compound  space group  system  functional  remark  result
BaSrNb2O6  Fm-3m, #225  -  PBEsol  -  density of states within about 0.4 eV of the Fermi energy 0.239 states/eV per atom; SrNbO3–BaNbO3 mixing energy (Pm-3m endmembers as reference) 3.860 meV per atom
HfZrH4  C2/m  neutral Zr vacancy, 24-atom cell  PBE  -  density of states within about 0.4 eV of the Fermi energy 0.227 states/eV per atom
NaGa4  I4/mmm, #139  -  r2SCAN+D3(BJ)  -  density of states within about 0.4 eV of the Fermi energy 0.210 states/eV per atom
Li2Ga  Cmcm, #63  Vac_Li^× center (8-fold site), 36-atom cell  r2SCAN  -  density of states within about 0.4 eV of the Fermi energy 0.251 states/eV per atom
CoNiCu  P3m1, #156  Fe_Co center, 25% Fe  revTPSS  -  density of states within about 0.4 eV of the Fermi energy 0.915 states/eV per atom; spin polarization P close to the Fermi level -61.91 %; net magnetic moment of the simulation cell (spin only) 10.03 μB; largest on-site spin moment 2.712 μB
Si4Ge3Sn  P3m1, #156  -  SCAN  -  density of states within about 0.4 eV of the Fermi energy 0.081 states/eV per atom
Ni7PtGeSi3  Pm, #6  -  revTPSS  -  density of states within about 0.4 eV of the Fermi energy 0.397 states/eV per atom
ZrTaC2  R-3m, #166  W_Ta center, 12.5% W  PBEsol  -  density of states within about 0.4 eV of the Fermi energy 0.286 states/eV per atom
Pt4Bi5P3  R3, #146  -  PBEsol  -  density of states within about 0.4 eV of the Fermi energy 0.303 states/eV per atom; PtP2–PtBi2 mixing energy (Pa-3 endmembers as reference) 151.9 meV per atom
Si5C2Ge3  Cm, #8  Sn_Ge center (site 2 of 3), 1 in 9  LDA  -  density of states within about 0.4 eV of the Fermi energy 0.106 states/eV per atom
Ta2NbRu9  Cmmm, #65  Pt_Ru center (site 2 of 4), 11.1% Pt  PW91  -  density of states within about 0.4 eV of the Fermi energy 0.985 states/eV per atom
NbSi3C4  P3m1  -  PBE  -  density of states within about 0.4 eV of the Fermi energy 0.258 states/eV per atom
Ta2Mo2S5Se3  Pm, #6  -  LDA  doubtful  density of states within about 0.4 eV of the Fermi energy 0.445 states/eV per atom
eta2-AlCu  -  Vac_Al^× center (next to 6 Al and 6 Cu), 30-atom cell  LDA  -  density of states within about 0.4 eV of the Fermi energy 0.233 states/eV per atom
ScNbSe2Te2  -  sheet  PBE  -  density of states within about 0.4 eV of the Fermi energy 0.399 states/eV per atom
Nb3CN2  P-6m2, #187  N_C^× center, 24-atom cell  r2SCAN  -  density of states within about 0.4 eV of the Fermi energy 0.355 states/eV per atom